First-principles data

At the DFT (r2SCAN) level, Ba2Zr2O5 (P4/mmm) shows a calculated widest DOS gap near the Fermi level E$_F$ of 2.062 eV and a calculated electronic gap between occupied and empty levels of 0.000 eV.
At the hybrid DFT (HSE06) level, Zn3SSeTe (Pm) shows a calculated widest DOS gap near the Fermi level E$_F$ of 1.976 eV and a calculated electronic gap between occupied and empty levels of 1.976 eV.
Experiment gives undoped Se (hexagonal (grey, metallic), P3121) a band gap of 1.79 eV (300 K). At the LC-ωPBE level, the Mg$_\text{Se}$ defect in trigonal selenium (P3$_1$21) (dopant: Mg, 5.56%) shows a calculated widest DOS gap near the Fermi level E$_F$ of 5.448 eV and a calculated electronic gap between occupied and empty levels of 5.448 eV.
According to rev-vdW-DF2, monoclinic SnPb$_5$Te$_6$ (P2/m) has a calculated widest DOS gap near the Fermi level E$_F$ of 0.525 eV and a calculated electronic gap between occupied and empty levels of 0.525 eV.
At the DD-RSH-CAM level, Ge7Si5 (Pm) shows a calculated widest DOS gap near the Fermi level E$_F$ of 0.923 eV and a calculated electronic gap between occupied and empty levels of 0.923 eV.
At the OFR2 level, the S$_\text{i}^{×}$ defect in trigonal Ga$_2$In$_2$SSe$_3$ (P3m1) (48-atom supercell) shows a calculated widest DOS gap near the Fermi level E$_F$ of 0.929 eV and a calculated electronic gap between occupied and empty levels of 0.929 eV.
At the BEEF-vdW level, As substituting for Se in Be4SeTe3 (P-4m2) (1 in 8) shows a calculated widest DOS gap near the Fermi level E$_F$ of 2.063 eV and a calculated electronic gap between occupied and empty levels of 0.000 eV.
At the DD-r²SCANH+SOC level, the V$_\text{Se}^{×}$ defect in monoclinic CdAuCsSe$_2$ (C2/m) (30-atom supercell) shows a calculated widest DOS gap near the Fermi level E$_F$ of 3.160 eV and a calculated electronic gap between occupied and empty levels of 3.160 eV.